r2SCAN+rVV10 predicts that tetragonal Hf<sub>2</sub>Ge(211)/cubic Au(100), fit 2 has a work per unit area to separate the interface into two free surfaces of 3.27 J/m², a shortest nearest-neighbor distance across the interface of 2.54 angstrom and a contact potential V<sub>c</sub> of -0.895 eV. r2SCAN+rVV10 with HSE06 band edges gives a Cu(001) coating on CaO(110) (rock salt type) an n-type Schottky barrier height of 2.15 eV. DFT-r2SCAN gives half-Heusler YPdBi a compression modulus of 87 GPa. r2SCAN+rVV10 gives monoclinic ZrTe<sub>3</sub>(10-1)/orthorhombic Sb<sub>2</sub>S<sub>3</sub>(100) a shortest nearest-neighbor distance across the interface of 2.88 angstrom and a dipole-induced potential shift at the interface of 0.187 eV. r2SCAN+rVV10 gives Pm-3m Ti3AlN(100) on Fd-3m MgAl2O4(100) a shortest nearest-neighbor distance across the interface of 1.87 angstrom. r2SCAN+rVV10 gives Cu(001) on ZrO2(111) (baddeleyite structure) (remark: this method failed a lab check: a work of adhesion's change between two substrates) a reversible work per unit area to separate the interface into two free surfaces of 1.09 J/m², a work of adhesion (capped at twice the metal surface energy) of 1.09 J/m² and a θ<sub>c</sub> of 117 deg. In the lab, Cu on ZrO2 shows a work of adhesion of 0.65 J/m² (liquid metal). r2SCAN+rVV10 predicts that cubic LaMg<sub>2</sub>(110)/cubic RbHgF<sub>3</sub>(110) has a shortest nearest-neighbor distance across the interface of 1.83 angstrom and a dipole-induced potential shift at the interface of -1.48 eV. r2SCAN with HSE06 band edges gives AgSi<sub>3</sub> on HfO<sub>2</sub> (remark: a learned potential made the glass; doubtful) a p-type Schottky barrier height of 4.26 eV.